Simulation summary

According to transition-state theory on optB88-vdW//r2SCAN+rVV10 (no better than guessing on published processes), the initial uptake of HfCl4 after the inhibitor methanethiol (100 Pa; a layer with a one-molecule gap in each cell wherever it stays) on clean Cu(111) vs. amorphous SiO2 with 4.1 OH/nm² (precursor at 10 Pa) (remark: r2SCAN+rVV10 missed its lab check on sticking probabilities; first steps on ideal surfaces, not a film's selectivity; one patch of a glass that a learned potential made; the slab has a lower form; this approach missed its lab check on selectivity) has a decadic logarithm of the uptake rate ratio r(Cu(111))/r(SiO2) at 150 °C of 0.0.